CsNaTe (cesium sodium telluride) (P4/nmm, No. 129); PBE; theoretical density 3.79 g/cm³; E_compound − E_competing phases -42 meV/atom; energy of cohesion 2.44 eV atom⁻¹
Cs3NiO2(O2)2 (P-1, No. 2); r²SCAN+U; theoretical density 4.06 g/cm³; E_compound − E_competing phases 4 meV/atom
spinel mercury chromite; r2SCAN; theoretical density 7.47 g/cm³; E_compound − E_competing phases 46 meV/atom; energy of cohesion 4.52 eV atom⁻¹; vs experiment: density 7540 kg/m³ (cubic F)
KBaP (potassium barium phosphide) (F-43m, No. 216); r2SCAN; theoretical density 3.09 g/cm³; E_compound − E_competing phases 15 meV/atom; energy of cohesion 2.97 eV atom⁻¹
FePdIr2O6 (iron palladium iridium oxide) (Cmmm, No. 65); r²SCAN+U; theoretical density 9.53 g/cm³; E_compound − E_competing phases 134 meV/atom; electronic density of states at the Fermi level N(EF) 0.44 per eV per atom
Mn(OH)4 (Pc, No. 7); r²SCAN+rVV10; theoretical density 3.25 g/cm³; E_compound − E_competing phases 74 meV/atom; energy of cohesion 4.02 eV atom⁻¹
MnIrPtZn (P4mm); r2SCAN; theoretical density 15.11 g/cm³; energy of cohesion 4.89 eV atom⁻¹; electronic density of states at the Fermi level N(EF) 0.435 per eV per atom
intermetallic ScPtGa (P-62m, No. 189); r2SCAN; theoretical density 9.94 g/cm³; energy of cohesion 5.33 eV atom⁻¹; electronic density of states at the Fermi level N(EF) 0.69 per eV per atom
mercuric bromoiodide (Cmc21, No. 36); r²SCAN+rVV10; theoretical density 6.32 g/cm³; E_compound − E_competing phases 6 meV/atom; energy of cohesion 1.66 eV atom⁻¹
BaZnAs (barium zinc arsenide) (I-4m2, No. 119); r2SCAN; theoretical density 5.49 g/cm³; E_compound − E_competing phases 173 meV/atom; energy of cohesion 2.94 eV atom⁻¹; electronic density of states at the Fermi level N(EF) 0.20 per eV per atom
intermetallic LuHf2Pt3Sn3 (I-4m2, No. 119); PBE; theoretical density 12.15 g/cm³; E_compound − E_competing phases 15 meV/atom; energy of cohesion 5.76 eV atom⁻¹; electronic density of states at the Fermi level N(EF) 0.41 per eV per atom
nickel(III) fluoride (R-3, No. 148); r2SCAN; theoretical density 4.52 g/cm³; energy of cohesion 3.77 eV atom⁻¹
RaBaTi2S6 (radium barium titanium sulfide) (P3m1, No. 156); r2SCAN; theoretical density 4.53 g/cm³; E_compound − E_competing phases 7 meV/atom; energy of cohesion 5.00 eV atom⁻¹
Ba2MgCl6 (barium magnesium chloride) (Fm-3m, No. 225); r²SCAN+rVV10; theoretical density 3.79 g/cm³; E_compound − E_competing phases 51 meV/atom; energy of cohesion 4.28 eV atom⁻¹
ScNiSi (scandium nickel silicide) (P4/nmm, No. 129), spin polarisation off; r2SCAN; theoretical density 4.75 g/cm³; energy of cohesion 5.27 eV atom⁻¹; electronic density of states at the Fermi level N(EF) 0.963 per eV per atom
ordered Ta1.5Nb1.5Sn (R-3, No. 148); PBE; theoretical density 11.69 g/cm³; energy of cohesion 6.57 eV atom⁻¹; electronic density of states at the Fermi level N(EF) 1.49 per eV per atom